Computed values

We ran r2SCAN meta-GGA on Zn₃BeO₄ (I4̄2m, tetragonal) and found that its average on-site IFC (Zn) is 185 N/m, its average on-site IFC (Be) is 219 N/m and its average on-site IFC (O) is 233 N/m.